Compound  System  Functional  Remark  O 1s core-electron binding energy (CEBE) from the adsorbate-free substrate's vacuum level on a scale anchored to one measured line [eV]
dimerized (100) surface of Si₀.₅Ge₀.₅ with (2×1) periodicity and one hydrogen atom adsorbed on each dimer atom  O atom (in C7H7O; bonded to C, and to Si of the surface) of reacted benzaldehyde (turned into C7H7O (with H from the slab, on Si)), coverage 0.82 per nm²  r²SCAN ΔSCF on r²SCAN+rVV10 geometries  its lab check passed, but had no case like this; one random arrangement of the alloy; other products may be lower  536.41